- alpha-cristobalite SiO2 (101) surface carrying 4.9 × 10¹⁴ single silanols/cm², band of the bend of CH bonded to two C and Hf (the 6th highest in wavenumber of 6 such; 6 modes per cell) at the reacting site after the step O-H* + HfCp2Cl2 → O-Hf(C5H5)2Cl* + HCl, 1.6 nm² cell: rev-vdW-DF2 (remark: such values missed their lab check in r2SCAN+rVV10; the product may have lower forms) harmonic vibrational frequency (intensity-weighted average) 814 cm^-1